* CaCu2Ga3 in P6/mmm: r2SCAN+SOC enthalpy of formation -0.3 eV per atom
* Ca4Au in Pm-3m: PET-OMat-S (machine-learned potential) enthalpy of formation -0.3 eV per atom
* MoIn2SbO8 in Cmmm: DFT-LDA (remark: not the ground state; doubtful: it includes the strain energy of another functional's geometry) enthalpy of formation -2.0 eV per atom
* NaYIn2Br6 in R3: SevenNet-0 (machine-learned potential) enthalpy of formation -1.5 eV per atom
* Sr3CdS4 in Pm-3m: SevenNet-l3i5+D3(BJ) (machine-learned potential) enthalpy of formation -1.9 eV per atom
* K3AuI2 in I4/mmm: HSE06 hybrid DFT enthalpy of formation -1.2 eV per atom
* SnPbGe3Si3 in Pm: DFT (PBEsol) enthalpy of formation 0.2 eV per atom
* Y4RuCo in I422: DFT (PBEsol) enthalpy of formation -0.2 eV per atom